First-principles data

a-InGaZnO (In:Ga:Zn = 5:1:6), O atom (bonded to 4 In; 3.70 Å from the defect) at interstitial H (charge -1; as a hydroxyl; nearest metals In at 2.7 Å, Zn at 2.7 Å, Ga at 2.8 Å, Zn at 2.8 Å and Zn at 3.3 Å) | LAK on r²SCAN geometries (remark: such values missed their lab check; a learned potential made the glass; it may ionize in a larger cell; metals trap two of the electrons, and in HSE06 such forms are almost never as stable as charge +1) | NQCC C_Q for ¹⁷O -2.35 MHz
amorphous indium-zinc oxide (2:1 In:Zn), O atom (bonded to 1 In and 3 Zn; 3.53 Å from the defect) at an O vacancy (charge +2; the missing O was bonded to 2 In and 1 Zn; nearest metals In at 2.4 Å, Zn at 2.6 Å, In at 2.8 Å, In at 3.0 Å and In at 3.1 Å) | r²SCAN (remark: such values missed their lab check; a learned potential made the glass) | NQCC C_Q for ¹⁷O -1.24 MHz | quadrupole asymmetry parameter η 0.29
a-InGaZnO (In:Ga:Zn = 2:3:1), O atom (bonded to 2 In, 1 Ga and 1 Zn; 3.33 Å from the defect) at an O vacancy holding one H (charge -1; as H on metal; the missing O was bonded to 1 In and 2 Ga; nearest metals In at 1.8 Å, Ga at 1.8 Å, Ga at 2.4 Å, Zn at 2.8 Å and In at 2.9 Å) | HSE06 on r²SCAN geometries (remark: such values missed their lab check; a learned potential made the glass; metals trap two of the electrons, and in HSE06 such forms are almost never as stable as charge +1) | NQCC C_Q for ¹⁷O -2.93 MHz
amorphous Ga-Zn oxide (Ga:Zn = 1:2), O atom (neighbours Ga at 1.86 Å (which has 5 O), Zn at 1.96 Å (4 O), Zn at 2.00 Å (3 O); 3.05 Å from the defect) at interstitial H (charge -1; as H on metal; nearest metals Zn at 1.7 Å, Zn at 1.8 Å, Zn at 2.7 Å, Zn at 3.0 Å and Zn at 3.3 Å) | HSE06 on r²SCAN geometries (remark: such values missed their lab check; a learned potential made the glass; usually not the lowest form at this charge; includes a lasting rearrangement of the glass) | NQCC C_Q for ¹⁷O -4.34 MHz | quadrupole asymmetry parameter η 0.86